DFT results

formula  system  functional  remark  ²H quadrupole coupling constant C_Q [MHz]  asymmetry ηQ of the quadrupole coupling tensor
amorphous Ga-Zn oxide (Ga:Zn = 1:1)  H atom (of a hydroxyl; nearest O at 0.983 and 1.71 Å; its O has Ga at 1.93 Å (which has 5 O), Zn at 2.02 Å (5 O), Zn at 2.14 Å (4 O)) at interstitial H (charge +1; as a hydroxyl; nearest metals Zn at 2.3 Å, Ga at 2.6 Å, Ga at 2.6 Å, Zn at 2.6 Å and Zn at 2.7 Å)  r²SCAN  such values missed their lab check, which had only other elements; a learned potential made the glass  0.227  0.06
a-InGaZnO (In:Ga:Zn = 2:1:2)  H atom (neighbours In at 1.87 Å (which has 5 O), Zn at 1.93 Å (4 O); nearest O at 2.58 and 2.66 Å) at an O vacancy holding one H (charge -1; as H on metal; the missing O was bonded to 1 In, 1 Ga and 1 Zn; nearest metals Ga at 1.8 Å, Zn at 1.9 Å, Zn at 2.5 Å, In at 2.7 Å and Ga at 3.6 Å)  r²SCAN  such values missed their lab check, which had only other elements; a learned potential made the glass; it may ionize in a larger cell; metals trap two of the electrons, and in HSE06 such forms are almost never as stable as charge +1  0.034  0.74
amorphous In-Ga-Zn oxide (In:Ga:Zn = 10:1:1)  H atom (neighbours In at 1.89 Å (which has 4 O), In at 2.02 Å (5 O); nearest O at 2.63 and 2.65 Å; H at 2.17 Å) at two interstitial H from a split H2 (charge 0; as one H on metal and a hydroxyl; the metals nearest to either H are In at 1.9 Å, In at 2.0 Å, In at 2.5 Å, In at 2.6 Å and In at 2.7 Å)  HSE06 on r2SCAN geometries  such values missed their lab check, which had only other elements; a learned potential made the glass  0.057  0.13
amorphous oxide of In and Zn in the atomic ratio 2:1  H atom (neighbours In at 1.91 Å (which has 5 O), In at 2.02 Å (5 O); nearest O at 2.71 and 2.74 Å) at interstitial H (charge -1; as H on metal; nearest metals In at 1.9 Å, In at 2.0 Å, Zn at 2.9 Å, In at 3.1 Å and In at 3.1 Å)  r²SCAN  such values missed their lab check, which had only other elements; a learned potential made the glass; usually not the lowest form at this charge  0.054  0.10
amorphous In-Ga-Zn oxide (In:Ga:Zn = 4:2:3)  H atom (neighbours Ga at 1.56 Å (which has 3 O); nearest O at 2.94 and 2.96 Å) at an O vacancy holding one H (charge -1; as H on metal; the missing O was bonded to 1 In, 1 Ga and 1 Zn; nearest metals Ga at 1.8 Å, Zn at 2.5 Å, In at 2.6 Å, Zn at 3.0 Å and In at 3.5 Å)  LAK on r2SCAN geometries  such values missed their lab check, which had only other elements; a learned potential made the glass; it may ionize in a larger cell; metals trap two of the electrons, and in HSE06 such forms are almost never as stable as charge +1  0.081  0.08
amorphous oxide of In and Ga in the atomic ratio 1:5  H atom (of a hydroxyl; nearest O at 0.972 and 2.09 Å; its O has Ga at 1.89 Å (which has 4 O), Ga at 1.91 Å (5 O)) at interstitial H (charge -1; as a hydroxyl; nearest metals Ga at 2.5 Å, Ga at 2.6 Å, Ga at 2.8 Å, Ga at 3.0 Å and Ga at 3.2 Å)  LAK on r2SCAN geometries  such values missed their lab check, which had only other elements; a learned potential made the glass; metals trap two of the electrons, and in HSE06 such forms are almost never as stable as charge +1; includes a lasting rearrangement of the glass  0.271  0.09
amorphous oxide of Ga and Zn in the atomic ratio 2:1  H atom (of a hydroxyl; nearest O at 0.980 and 1.97 Å; its O has Ga at 1.88 Å (which has 4 O), Zn at 2.02 Å (4 O)) at interstitial H (charge +1; as a hydroxyl; nearest metals Ga at 2.4 Å, Zn at 2.4 Å, Ga at 2.6 Å, Ga at 3.1 Å and Ga at 3.3 Å)  r²SCAN  such values missed their lab check, which had only other elements; a learned potential made the glass  0.249  0.04
amorphous In-Ga oxide (In:Ga = 1:1)  H atom (neighbours In at 1.77 Å (which has 5 O), In at 2.15 Å (6 O); nearest O at 2.54 and 2.58 Å) at interstitial H (charge -1; as H on metal; nearest metals In at 1.8 Å, In at 2.1 Å, Ga at 2.7 Å, In at 3.2 Å and Ga at 3.4 Å)  HSE06 on r2SCAN geometries  such values missed their lab check, which had only other elements; a learned potential made the glass; usually not the lowest form at this charge; includes a lasting rearrangement of the glass  0.057  0.28
a-InGaZnO (In:Ga:Zn = 5:1:6)  H atom (neighbours In at 1.87 Å (which has 5 O), In at 2.08 Å (6 O); nearest O at 2.58 and 2.59 Å) at interstitial H (charge -1; as H on metal; nearest metals In at 1.9 Å, In at 2.1 Å, Zn at 2.7 Å, Zn at 2.9 Å and In at 3.1 Å)  r²SCAN  such values missed their lab check, which had only other elements; a learned potential made the glass; usually not the lowest form at this charge  0.053  0.08
a-InGaZnO (In:Ga:Zn = 1:3:2)  H atom (of a hydroxyl; nearest O at 0.971 and 2.59 Å; its O has Zn at 2.04 Å (which has 4 O), Ga at 2.13 Å (6 O), In at 2.47 Å (5 O)) at interstitial H (charge -1; as a hydroxyl; nearest metals Zn at 2.4 Å, Ga at 2.4 Å, In at 2.7 Å, Zn at 2.8 Å and Zn at 2.8 Å)  LAK on r2SCAN geometries  such values missed their lab check, which had only other elements; a learned potential made the glass; metals trap two of the electrons, and in HSE06 such forms are almost never as stable as charge +1  0.290  0.04
amorphous oxide of Ga and Zn in the atomic ratio 5:1  H atom (of a hydroxyl; nearest O at 0.970 and 1.90 Å; its O has Ga at 1.92 Å (which has 5 O), Ga at 2.17 Å (5 O)) at interstitial H (charge -1; as a hydroxyl; nearest metals Ga at 2.3 Å, Ga at 2.3 Å, Zn at 3.0 Å, Ga at 3.0 Å and Ga at 3.1 Å)  HSE06 on r2SCAN geometries  such values missed their lab check, which had only other elements; a learned potential made the glass; the structure isn't a minimum in HSE06; metals trap two of the electrons  0.278  0.10
amorphous oxide of Ga and Zn in the atomic ratio 1:5  H atom (neighbours Ga at 1.74 Å (which has 3 O), Ga at 1.74 Å (3 O); nearest O at 2.64 and 2.65 Å) at an O vacancy holding one H (charge +1; as H on metal; the missing O was bonded to 2 Ga and 1 Zn; nearest metals Ga at 1.9 Å, Ga at 2.0 Å, Zn at 2.6 Å, Zn at 3.0 Å and Zn at 3.4 Å)  HSE06 on r2SCAN geometries  such values missed their lab check, which had only other elements; a learned potential made the glass  0.061  0.45
a-InGaZnO (In:Ga:Zn = 3:1:1)  H atom (neighbours Zn at 1.60 Å (which has 4 O), Zn at 1.68 Å (2 O); nearest O at 2.60 and 2.82 Å) at an O vacancy holding one H (charge -1; as H on metal; the missing O was bonded to 2 In and 2 Zn; nearest metals Zn at 1.7 Å, Zn at 1.9 Å, In at 2.4 Å, Zn at 2.5 Å and Ga at 3.2 Å)  HSE06 on r2SCAN geometries  such values missed their lab check, which had only other elements; a learned potential made the glass; it may ionize in a larger cell; metals trap two of the electrons, and in HSE06 such forms are almost never as stable as charge +1; includes a lasting rearrangement of the glass  0.104  0.05
a-InGaZnO (In:Ga:Zn = 1:1:2)  H atom (neighbours Zn at 1.61 Å (which has 3 O), Ga at 1.76 Å (4 O); nearest O at 2.36 and 2.46 Å) at interstitial H (charge -1; as H on metal; nearest metals Zn at 1.6 Å, Ga at 1.8 Å, Zn at 2.9 Å, Ga at 3.0 Å and Ga at 3.3 Å)  r²SCAN  such values missed their lab check, which had only other elements; a learned potential made the glass; usually not the lowest form at this charge; includes a lasting rearrangement of the glass  0.087  0.13
amorphous In-Ga-Zn oxide (In:Ga:Zn = 2:3:1)  H atom (of a hydroxyl; nearest O at 0.982 and 1.91 Å; its O has Ga at 1.95 Å (which has 5 O), In at 2.18 Å (6 O), In at 2.51 Å (5 O)) at interstitial H (charge -1; as a hydroxyl; nearest metals Ga at 2.5 Å, In at 2.6 Å, In at 2.7 Å, In at 3.0 Å and In at 3.2 Å)  LAK on r2SCAN geometries  such values missed their lab check, which had only other elements; a learned potential made the glass; it may ionize in a larger cell; metals trap two of the electrons, and in HSE06 such forms are almost never as stable as charge +1  0.242  0.09
amorphous oxide of In and Zn in the atomic ratio 1:3  H atom (neighbours In at 1.82 Å (which has 4 O), Zn at 1.93 Å (3 O), Zn at 2.22 Å (4 O); nearest O at 2.58 and 2.73 Å) at an O vacancy holding two H (charge 0; as two H on metals; the missing O was bonded to 1 In and 3 Zn; nearest metals In at 2.0 Å, Zn at 2.1 Å, Zn at 2.1 Å, Zn at 2.3 Å and In at 3.3 Å)  HSE06 on r2SCAN geometries  such values missed their lab check, which had only other elements; a learned potential made the glass  0.047  0.57
a-InGaZnO (In:Ga:Zn = 1:3:6)  H atom (of a hydroxyl; nearest O at 0.975 and 2.40 Å; its O has Ga at 1.93 Å (which has 4 O), Ga at 1.98 Å (4 O)) at interstitial H (charge +1; as a hydroxyl; nearest metals Ga at 2.4 Å, Ga at 2.5 Å, Zn at 2.8 Å, In at 3.4 Å and Zn at 3.5 Å)  LAK on r2SCAN geometries  such values missed their lab check, which had only other elements; a learned potential made the glass  0.270  0.09
a-InGaZnO (In:Ga:Zn = 4:1:1)  H atom (neighbours In at 1.78 Å (which has 5 O); nearest O at 2.56 and 2.62 Å; H at 1.62 Å) at two interstitial H from a split H2 (charge 0; as one H on metal and a hydroxyl; the metals nearest to either H are In at 1.8 Å, In at 2.6 Å, In at 2.6 Å, In at 2.6 Å and In at 2.7 Å)  LAK on r2SCAN geometries  such values missed their lab check, which had only other elements; a learned potential made the glass  0.051  0.19
a-InGaZnO (In:Ga:Zn = 3:2:1)  H atom (neighbours In at 1.77 Å (which has 5 O), Ga at 1.87 Å (4 O); nearest O at 2.42 and 2.43 Å; H at 2.13 Å) at an O vacancy holding two H (charge 0; as two H on metals; the missing O was bonded to 3 In and 1 Ga; nearest metals In at 2.1 Å, Ga at 2.2 Å, In at 2.4 Å, In at 2.4 Å and Ga at 3.7 Å)  r²SCAN  such values missed their lab check, which had only other elements; a learned potential made the glass  0.073  0.10
amorphous In-Ga oxide (In:Ga = 3:1)  H atom (neighbours In at 1.84 Å (which has 5 O), In at 2.06 Å (5 O); nearest O at 2.44 and 2.75 Å) at interstitial H (charge -1; as H on metal; nearest metals In at 1.8 Å, In at 2.1 Å, In at 2.8 Å, In at 2.9 Å and In at 3.5 Å)  r²SCAN  such values missed their lab check, which had only other elements; a learned potential made the glass; usually not the lowest form at this charge  0.053  0.19
a-InGaZnO (In:Ga:Zn = 1:2:1)  H atom (neighbours Ga at 1.64 Å (which has 3 O), In at 2.35 Å (4 O); nearest O at 2.76 and 2.80 Å) at an O vacancy holding one H (charge +1; as H on metal; the missing O was bonded to 2 In and 1 Ga; nearest metals Ga at 1.9 Å, In at 2.3 Å, In at 2.3 Å, Zn at 3.0 Å and In at 3.7 Å)  r²SCAN  such values missed their lab check, which had only other elements; a learned potential made the glass  0.059  0.29
amorphous Ga-Zn oxide (Ga:Zn = 1:2)  H atom (neighbours Ga at 1.58 Å (which has 3 O); nearest O at 2.63 and 2.64 Å; H at 1.88 Å) at an O vacancy holding two H (charge +2; as one H on metal and a hydroxyl; the missing O was bonded to 1 Ga and 3 Zn; nearest metals Ga at 1.7 Å, Zn at 2.3 Å, Zn at 2.8 Å, Zn at 3.0 Å and Zn at 3.4 Å)  HSE06 on r2SCAN geometries  such values missed their lab check, which had only other elements; a learned potential made the glass  0.074  0.12
amorphous In-Ga-Zn oxide (In:Ga:Zn = 1:1:4)  H atom (of a hydroxyl; nearest O at 1.008 and 1.69 Å; its O has Ga at 1.92 Å (which has 5 O), Zn at 2.00 Å (4 O), In at 2.35 Å (6 O)) at interstitial H (charge +1; as a hydroxyl; nearest metals Zn at 2.4 Å, Ga at 2.4 Å, Zn at 2.6 Å, In at 2.7 Å and Ga at 2.8 Å)  HSE06 on r2SCAN geometries  such values missed their lab check, which had only other elements; a learned potential made the glass; includes a lasting rearrangement of the glass  0.179  0.09